| Formula | System | Theory | Remark | Result |
|---|---|---|---|---|
| 4-formula-unit SrTiO3 perovskite supercell with 1 La substituted for Sr and 1 Al for Ti | lowest-energy configuration found, (001) film under -2% biaxial strain, space group P2, pseudocubic axes with a ≤ b, single domain, constant strain, 0 K | r2SCAN+rVV10 with PBEsol's Born charges and ε∞ | this method missed its lab check; for one orientation of the dopants; omits the quantum motion that keeps real SrTiO3 non-polar | permittivity between fields of ±1 MV/cm (normal to the film) 79.2; polarization induced by 1 MV/cm (normal to the film, in the stiffer sense) 6.90 μC/cm²; energy density stored at 1 MV/cm (normal to the film, in the stiffer sense) 3.32 J/cm³ |
| Ruddlesden-Popper Sr3Ti2O7 with 4 Sr replaced by Ca per 2 formula units | lowest arrangement found, stress-free, space group Cmc21, the ideal Ruddlesden-Popper cell's axes a ≤ b, single domain at 0 K and fixed strain | DFT-PBEsol | the same calculation in r2SCAN+rVV10 missed its lab check; the field probably drives it into or near another form; the cell is polar, so this may be a frozen ferroelectric's response | permittivity between fields of ±1 MV/cm (along b) 96.0; polarization induced by 1 MV/cm (along b, in the stiffer sense) 5.83 μC/cm²; energy density stored at 1 MV/cm (along b, in the stiffer sense) 2.72 J/cm³; polarization induced by 1 MV/cm (along b, in the softer sense) 10.99 μC/cm²; energy density stored at 1 MV/cm (along b, in the softer sense) 6.37 J/cm³ |